Computed values

We ran r2SCAN on an O atom (bonded to 2 In and 1 Ga; 2.59 Å from the defect) at interstitial H (charge -1; as H on metal; nearest metals Ga at 1.6 Å, Ga at 2.4 Å, Zn at 2.4 Å, Zn at 2.9 Å and In at 3.2 Å) in non-crystalline In–Ga–Zn oxide with [In]:[Ga]:[Zn] = 5:1:6 (remark: not checked against measurements; a learned potential made the glass; usually not the lowest form at this charge; without the cell's charged background, about 0.2 eV higher per unit of positive charge; with the core hole its sign may differ) and found that its initial-state ΔBE(O 1s) vs. the O mean in the defect-free film is 0.27 eV and its defect-induced initial-state shift in the O 1s binding energy of the same atom is 0.01 eV.
When an O atom (bonded to 2 In and 1 Ga; 3.70 Å from the defect) at interstitial H (charge +1; as a hydroxyl; nearest metals Ga at 2.3 Å, In at 2.6 Å, In at 2.8 Å, In at 3.0 Å and In at 3.0 Å) in a-In-Ga-O (cation ratio In:Ga = 3:1) is calculated with r2SCAN (remark: not checked against measurements; a learned potential made the glass; without the cell's charged background, about 0.2 eV higher per unit of positive charge; with the core hole its sign may differ), the initial-state ΔBE(O 1s) vs. the O mean in the defect-free film is -0.22 eV and the defect-induced initial-state shift in the O 1s binding energy of the same atom is -0.04 eV.
When an O atom (bonded to 3 Ga; 2.77 Å from the defect) at an O vacancy (charge +2; the missing O was bonded to 1 In and 2 Ga; nearest metals Ga at 2.1 Å, In at 2.2 Å, Ga at 2.4 Å, Zn at 3.0 Å and Ga at 3.0 Å) in amorphous InGaZnO4 generated with a cooling rate of 270 K/ps is calculated with r2SCAN (remark: not checked against measurements; a learned potential made the glass; includes a lasting rearrangement of the glass; without the cell's charged background, about 0.2 eV higher per unit of positive charge; with the core hole its sign may differ), the initial-state ΔBE(O 1s) vs. the O mean in the defect-free film is 0.48 eV and the defect-induced initial-state shift in the O 1s binding energy of the same atom is 0.14 eV.
When an O atom (bonded to 3 Ga; 2.34 Å from the defect) at interstitial H (charge -1; as a hydroxyl; nearest metals Zn at 2.5 Å, Ga at 2.5 Å, In at 2.7 Å, Ga at 2.8 Å and Ga at 2.8 Å) in non-crystalline In–Ga–Zn oxide with [In]:[Ga]:[Zn] = 2:2:1 is calculated with r2SCAN (remark: not checked against measurements; a learned potential made the glass; metals trap two of the electrons, and in HSE06 such forms are almost never as stable as charge +1; without the cell's charged background, about 0.2 eV higher per unit of positive charge; with the core hole its sign may differ), the initial-state ΔBE(O 1s) vs. the O mean in the defect-free film is 0.81 eV and the defect-induced initial-state shift in the O 1s binding energy of the same atom is 0.04 eV.
We ran r2SCAN on an O atom (bonded to 4 In; 1.88 Å from the defect) at an O vacancy holding one H (charge -1; as H on metal; the missing O was bonded to 4 In; nearest metals In at 1.7 Å, In at 1.9 Å, In at 2.2 Å, In at 3.1 Å and In at 3.7 Å) in non-crystalline In–Ga–Zn oxide with [In]:[Ga]:[Zn] = 10:1:1 (remark: not checked against measurements; a learned potential made the glass; it may ionize in a larger cell; metals trap two of the electrons, and in HSE06 such forms are almost never as stable as charge +1; without the cell's charged background, about 0.2 eV higher per unit of positive charge; with the core hole its sign may differ) and found that its initial-state ΔBE(O 1s) vs. the O mean in the defect-free film is 0.08 eV and its defect-induced initial-state shift in the O 1s binding energy of the same atom is 0.35 eV.
We ran r2SCAN on an O atom (of a hydroxyl; neighbours In at 2.20 Å (which has 6 O), In at 2.24 Å (6 O); H at 0.970 Å; 0.97 Å from the defect) at interstitial H (charge -1; as a hydroxyl; nearest metals In at 2.6 Å, In at 2.6 Å, In at 3.2 Å, Ga at 3.3 Å and Zn at 3.7 Å) in non-crystalline In–Ga–Zn oxide with [In]:[Ga]:[Zn] = 3:1:1 (remark: not checked against measurements; a learned potential made the glass; metals trap two of the electrons, and in HSE06 such forms are almost never as stable as charge +1; without the cell's charged background, about 0.2 eV higher per unit of positive charge; with the core hole its sign may differ) and found that its initial-state ΔBE(O 1s) vs. the O mean in the defect-free film is 0.73 eV and its defect-induced initial-state shift in the O 1s binding energy of the same atom is 1.12 eV.
When an O atom (bonded to 2 In and 1 Ga; 3.99 Å from the defect) at an O vacancy (charge +2; the missing O was bonded to 1 In and 2 Ga; nearest metals Ga at 2.0 Å, In at 2.4 Å, Ga at 2.6 Å, Zn at 2.6 Å and In at 3.2 Å) in non-crystalline In–Ga–Zn oxide with [In]:[Ga]:[Zn] = 1:2:1 is calculated with r2SCAN (remark: not checked against measurements; a learned potential made the glass; includes a lasting rearrangement of the glass; without the cell's charged background, about 0.2 eV higher per unit of positive charge; with the core hole its sign may differ), the initial-state ΔBE(O 1s) vs. the O mean in the defect-free film is -0.44 eV and the defect-induced initial-state shift in the O 1s binding energy of the same atom is -0.07 eV.
We ran r2SCAN on an O atom (bonded to 3 In; 3.02 Å from the defect) at interstitial H (charge +1; as a hydroxyl; nearest metals Zn at 2.5 Å, In at 2.6 Å, Ga at 2.6 Å, In at 2.7 Å and In at 3.0 Å) in amorphous In-Ga-Zn oxide (In:Ga:Zn = 4:1:1) (remark: not checked against measurements; a learned potential made the glass; without the cell's charged background, about 0.2 eV higher per unit of positive charge; with the core hole its sign may differ) and found that its initial-state ΔBE(O 1s) vs. the O mean in the defect-free film is -0.17 eV and its defect-induced initial-state shift in the O 1s binding energy of the same atom is 0.00 eV.